| compound | system | functional | remark | result |
|---|---|---|---|---|
| InMe3 adsorbed on α-quartz SiO2(0001) with 9.7 geminal silanols per nm² | intact molecule, surface coverage 0.70 nm^-2 | rev-vdW-DF2//r²SCAN+rVV10 | the same calculation in r2SCAN+rVV10 missed its lab check | binding energy to the surface (negative if bound) -0.57 eV |
| NO adsorbed on Mo(110) already carrying 10.7 O adatoms per square nanometre | periodic surface cell of 1.12 square nanometres | optB88-vdW//rev-vdW-DF2 | the same calculation in rev-vdW-DF2 missed its lab check on clean surfaces; the layer rearranges into a higher form than its reference, and a lower one may exist; the layer has a lower arrangement that the search missed | ΔE_ads (negative for stable adsorption) -3.02 eV; change in E_ads with respect to the pristine surface (positive = less strongly bound) 0.78 eV |
| acetic acid adsorbed on β-Si3N4(0001) with 6.0 F and 6.0 NH per nm² | coverage 0.67 per nm², intact | CCSD(T)-corrected RPA+rSE//r²SCAN+rVV10 | not checked against measurements | binding energy to the surface (negative if bound) -0.60 eV |
| hexafluoroacetylacetone (enol) adsorbed on bare anatase TiO2(101) | coverage 0.86 per nm², intact | HSE06-D3//r²SCAN+rVV10 | not checked against measurements; at best metastable, as a reacted form is lower in r2SCAN+rVV10 | binding energy to the surface (negative if bound) -1.10 eV |
| adsorption structure of Si2Cl6 on bare, non-hydroxylated α-Al2O3(0001) | intact molecule, surface coverage 0.73 nm^-2 | HSE06-D3//r²SCAN+rVV10 | not checked against measurements; at best metastable, as a reacted form is lower in r2SCAN+rVV10 | binding energy to the surface (negative if bound) -1.29 eV |
| (benzene)(1,3-cyclohexadiene)ruthenium adsorbed on Si(100)-(2×1), with one OH and one H on each dimer, and every OH on the same side of the row | intact molecule, surface coverage 0.85 nm^-2 | ωB97M-V//r²SCAN+rVV10 | not checked against measurements | binding energy to the surface (negative if bound) -0.93 eV |
| Si2Cl6 adsorbed on Co-precovered (2.7 nm⁻²) Si-terminated CoSi2(111) | periodic surface cell of 1.12 square nanometres | rev-vdW-DF2 | this method missed its lab check on clean surfaces | ΔE_ads (negative for stable adsorption) -1.09 eV |
| BuSH adsorbed on hydroxylated monoclinic ZrO2(-111), with 4.5 bridging OH per nm² | coverage 0.75 per nm², intact | HSE06-D3//r²SCAN+rVV10 | not checked against measurements; at best metastable, as a reacted form is lower in r2SCAN+rVV10; a bond of the surface opens | binding energy to the surface (negative if bound) -1.33 eV |
| adsorbed PH3 on fluorinated monoclinic-phase HfO2(001) with a bridging F density of 7.6 nm⁻² | intact molecule, surface coverage 0.95 nm^-2 | HSE06-D3//r²SCAN+rVV10 | not checked against measurements; one of several forms of this termination; the surface is metastable, as it has a lower form | binding energy to the surface (negative if bound) -0.93 eV |
| CF2(ads) on clean W(110) | intact molecule, surface coverage 0.88 nm^-2 | r²SCAN+rVV10 in VASP | this method missed its lab check; at best metastable, as a reacted form is lower in r2SCAN+rVV10 | binding energy to the surface (negative if bound) -2.81 eV |
| Si2H6 adsorbed on a free monolayer of MoS2 | coverage 0.72 per nm², intact | HSE06-D3//r²SCAN+rVV10 | not checked against measurements | binding energy to the surface (negative if bound) -0.51 eV |
| cyclo[CH2CH2CH2CH2CHCH] adsorbed on Al-terminated Al3Ti(110) | - | r²SCAN+rVV10//rev-vdW-DF2 | the same calculation in rev-vdW-DF2 missed its lab check | ΔE_ads (negative for stable adsorption) -0.59 eV; formation energy referenced to gas-phase CH4 and H2 5.32 eV |
| AlMe2Cl adsorbed on Si0.5Ge0.5(100)-(2×1), with one H on each dimer atom | intact molecule, surface coverage 0.82 nm^-2 | r²SCAN+rVV10 | not checked against measurements; one random arrangement of the alloy; counts from the monomer, though the vapour can be largely dimers | binding energy to the surface (negative if bound) -0.65 eV |
| ZrCp(NMe2)3 adsorbed on bare amorphous InGaZnO4 | intact molecule, surface coverage 0.86 nm^-2 | ωB97M-V//r²SCAN+rVV10 | not checked against measurements; one small patch, and a learned potential made the glass; at best metastable, as a reacted form is lower in r2SCAN+rVV10 | binding energy to the surface (negative if bound) -3.81 eV |
| F2 adsorption complex on hydroxylated rutile SnO2(110) (4.7 terminal OH/nm², 4.7 bridging OH/nm²) | intact molecule, surface coverage 0.78 nm^-2 | RPBE-D3//r²SCAN+rVV10 | not checked against measurements; depends on the slab's thickness; at best metastable, as a reacted form is lower in r2SCAN+rVV10 | binding energy to the surface (negative if bound) -0.25 eV |
| SiBr3CH3/TiSi2(021) adsorption system (C49 phase, Si outermost layer, axes ordered a < c < b) | - | r²SCAN+rVV10//rev-vdW-DF2 | the same calculation in rev-vdW-DF2 missed its lab check | ΔE_ads (negative for stable adsorption) -0.46 eV; energy of formation from CH4(g), SiH4(g), HBr(g) and H2(g) -2.81 eV |